{"formula": "VAu2", "sg": "Cmcm", "xc": "DFT-PBEsol", "energy of formation [eV per atom]": 0.0}
{"formula": "Cs2MgSn3Se8 (cesium magnesium tin selenide)", "sg": "No. 19", "xc": "PBE+D3", "energy of formation [eV per atom]": -0.7}
{"formula": "Nb4AlC3 MAX phase", "xc": "rev-vdW-DF2", "energy of formation [eV per atom]": -0.6}
{"formula": "Rb3Ti3O(PO4)3(P2O7)", "sg": "Pca21", "xc": "vdW-DF-cx", "energy of formation [eV per atom]": -2.6}
{"formula": "TiP-type molybdenum monocarbide", "measured": "MoC (simple hexagonal, P-6m2): formation enthalpy -8.4 kJ/mol (298 K)", "xc": "optB86b-vdW", "energy of formation [eV per atom]": 0.0}
{"formula": "Cu3Au-type PdCu3", "xc": "PET-OMat (a learned potential that was trained on PBE), at its own relaxed structure and not DFT's", "energy of formation [eV per atom]": -0.1}
{"formula": "cubic RbBH4", "sg": "F-43m", "measured": "RbBH4 (Fm-3m): formation enthalpy -246 kJ/mol (298 K)", "xc": "DFT (LDA)", "energy of formation [eV per atom]": -0.5}
{"formula": "thulium orthoferrite (TmFeO3)", "sg": "No. 62", "xc": "revPBE+D3", "energy of formation [eV per atom]": -2.4}